compound & case & method & average nearest-neighbour interatomic distance [Å] & thickness between the outermost atoms [Å] & shortest Ge nearest-neighbour distance [Å] & longest center-to-vertex distance in the Ge coordination polyhedron [Å] \\
\hline
Ge$_2$SSe & freestanding sheet, ε$_{biax}$ = +1.2% in plane & PBE & 2.470 & 2.489 & 2.399 & 2.638 \\